We ran PBEsol on HSE06 geometries on the Se_As–V_Ga pair in zinc-blende AsGa (space group F-43m) (charge 0, spin 1, about Cs symmetry, nucleus: As with 4 Ga at 2.45 to 2.47 Å, 4.08 Å from the atom with the most spin, mean of 2 alike) (remark: the ground state is unsure; the isotropic part lacks core polarization; in a test radical the isotropic part was over 25% off the all-electron value) and found that its isotropic part of the ⁷⁵As hyperfine interaction is 7.51 MHz and its b(⁷⁵As) (anisotropic hf term, A∥ = a + 2b) is 8.23 MHz. When the As_N–Be_Ga pair in wurtzite GaN (space group P6_3mc) (charge 0, spin 1/2, about Cs symmetry, nucleus: As with 1 Be at 2.28 Å and 3 Ga at 2.29 to 2.30 Å, part of the defect and with the most spin) is calculated with HSE (remark: the isotropic part lacks core polarization; in a test radical the isotropic part was over 25% off the all-electron value), the isotropic part of the ⁷⁵As hyperfine interaction is 203 MHz and the b(⁷⁵As) (anisotropic hf term, A∥ = a + 2b) is 197 MHz.